DFT results

GdErB3C2 in Pmmm, 2 + 2 superlattice
functional: r²SCAN
N(E) within ~0.4 eV of EF: 0.349 states/eV per atom
spin polarization ratio near the Fermi energy: -22.96 %
maximum local spin moment: 6.959 μ_B

AuMgPtTa in P4/mmm, 2 + 2 superlattice
functional: OFR2
N(E) within ~0.4 eV of EF: 0.535 states/eV per atom

L10 RhV
functional: r²SCAN
N(E) within ~0.4 eV of EF: 1.045 states/eV per atom

Al3Ru2 in I4/mmm
functional: HSE06
N(E) within ~0.4 eV of EF: 0.188 states/eV per atom

Cu4RhTi in F-43m
functional: r²SCAN
remark: doubtful: the average over energy may be far from the value at the Fermi level itself, and can even change the other way
N(E) within ~0.4 eV of EF: 0.613 states/eV per atom

CoTaTi in Fmmm
functional: LDA
N(E) within ~0.4 eV of EF: 1.205 states/eV per atom

AgCu2Pt in P2/c, 4 + 4 superlattice
functional: GGA-PBEsol
N(E) within ~0.4 eV of EF: 0.354 states/eV per atom

TaSeS in R-3m, 4 + 4 superlattice
functional: r2SCAN+D3(BJ)
N(E) within ~0.4 eV of EF: 0.473 states/eV per atom

Al2CoFeIr2Mn2 in P-4m2
functional: HSE06
remark: doubtful: the cell's symmetry or starting geometry may have kept it from a lower structure
N(E) within ~0.4 eV of EF: 0.319 states/eV per atom
spin polarization ratio near the Fermi energy: -18.71 %

As2BiLa2Pd2Rh2Sb in P2_1/m, 2 + 2 superlattice
functional: r²SCAN
N(E) within ~0.4 eV of EF: 0.412 states/eV per atom

Fe2NbPt in P4/mmm
functional: WC
N(E) within ~0.4 eV of EF: 0.891 states/eV per atom
spin polarization ratio near the Fermi energy: -47.23 %
maximum local spin moment: 1.633 μ_B

AuBa4CuPt2 in R3m, 2 + 2 superlattice
functional: r²SCAN
N(E) within ~0.4 eV of EF: 0.677 states/eV per atom

Co2GeIr2Si in P4mm, 1 + 1 superlattice
functional: LDA
N(E) within ~0.4 eV of EF: 1.196 states/eV per atom
spin polarization ratio near the Fermi energy: -10.83 %
maximum local spin moment: 0.362 μ_B

CoFeSi in Pnma
functional: HSE06
remark: doubtful: it relaxed to a cell whose proportions differ from the given one's by over 8%
N(E) within ~0.4 eV of EF: 0.237 states/eV per atom
spin polarization ratio near the Fermi energy: -8.03 %
maximum local spin moment: 2.949 μ_B

Ni2PdTa in Pmmn
functional: GGA-PBEsol
N(E) within ~0.4 eV of EF: 0.599 states/eV per atom

Fe7HfZr in Cm, 1 + 1 superlattice
functional: mBEEF
N(E) within ~0.4 eV of EF: 0.682 states/eV per atom
spin polarization ratio near the Fermi energy: -28.09 %
maximum local spin moment: 2.535 μ_B

AuCuGa2La in I-4m2
functional: HSE06
N(E) within ~0.4 eV of EF: 0.453 states/eV per atom

InNb4Ti in Amm2
functional: GGA-PBEsol
N(E) within ~0.4 eV of EF: 1.129 states/eV per atom

Ge2Ni2PdPt in P2_1/m, 2 + 2 superlattice
functional: r²SCAN
N(E) within ~0.4 eV of EF: 0.231 states/eV per atom

MnNi2Ta in I4/mmm
functional: MS-B86bl
N(E) within ~0.4 eV of EF: 0.635 states/eV per atom
spin polarization ratio near the Fermi energy: -37.19 %
maximum local spin moment: 2.515 μ_B

Au3InPd in P3m1
functional: HSE06
N(E) within ~0.4 eV of EF: 0.270 states/eV per atom

Zn2VSe2S2 in C2, 1 + 1 superlattice
functional: SCAN
N(E) within ~0.4 eV of EF: 0.254 states/eV per atom
spin polarization ratio near the Fermi energy: 99.47 %
maximum local spin moment: 1.163 μ_B

AgAu4Nb in P4/mmm
functional: r²SCAN
N(E) within ~0.4 eV of EF: 0.452 states/eV per atom

AgAuCo2Cu2Sn2 in Pmmm, 1 + 1 superlattice
functional: LDA
N(E) within ~0.4 eV of EF: 0.699 states/eV per atom